Q: What does rev-vdW-DF2 give for a single Mn adatom on bare θ-TaN(0001), ending in Ta?
A: The nearest Ta neighbor distance at the minimum-energy binding site is 2.69 Å, the adsorption height at the most stable site, measured from the clean surface's topmost atom is 2.09 Å, the Bader charge at the lowest-energy site is -0.06 e and the adatom local spin magnetic moment, magnitude, by Hirshfeld analysis at the energetically most favorable site is 3.88 Bohr magnetons.

Task: estimate the r²SCAN+rVV10 result for isolated Cu(ads) on biaxially strained Ta(110) (ε = −1.5%, compressive).
Answer: shortest interatomic distance to Ta at the top of the lowest hopping barrier 2.51 Å, height h at the TS of the most favorable hop, above the top atom of the clean surface 1.99 Å, Bader charge at the saddle point of the lowest-barrier hop -0.41 e and Hirshfeld spin moment (absolute value) of the diffusing adatom at the top of the lowest hopping barrier 0.00 Bohr magnetons